Calculated properties

formula	space group	case	functional	lowest optical-branch frequency at the BZ center (negative for an imaginary mode) [cm^-1]
Ba2BiNbO6	P-1	-	SevenNet-0 (machine-learned potential)	36.62
YZr2Rh4Zn	R-3m	-	PET-MAD-S 1.6 (machine-learned potential)	67.54
PdCdIn4	P4/mmm	-	PET-OMat-S (machine-learned potential)	60.34
Y3Rh2Au	P4/mmm	-	GGA-PBEsol	53.12
Zr4TaGe3	I4/mcm	-	PET-OMat-S (machine-learned potential)	80.83
NiCo₂Mo	P4/mmm, no. 123	-	PET-OMat-S (machine-learned potential)	129.1
CTAS (Ca₃Al₃Si₂TaO₁₄)	-	-	MACE-MPA-0 (machine-learned potential)	66.37
InRh₂Mn	P4/mmm, no. 123	(001)-plane biaxial strain: +2%, cell clamped out of plane	GGA-PBEsol	119.7
Ti4Si2CN	P-3m1	-	HSE12s	127.4
In₃Cu₄Pd	P3m1, no. 156	-	PET-OMat-S (machine-learned potential)	28.44
CCl₃F₃Si	C2/m, no. 12	at 1 GPa	r2SCAN+D3(BJ)	21.24
AgNi₅P	P4/mmm, no. 123	-	PET-OMat-S (machine-learned potential)	118.0
Ti2MnPt2CuMg2	P-4m2	-	r²SCAN	87.89
InSeBr (indium selenobromide)	P6₃mc, no. 186	-	vdW-DF3-opt2	21.19
C₄H₁₀F₄GeS₂	P2₁/c, no. 14	at 3 GPa	r2SCAN+D3(BJ)	17.43
CuCoSnS4	Imma	-	PET-OMat-S (machine-learned potential)	77.07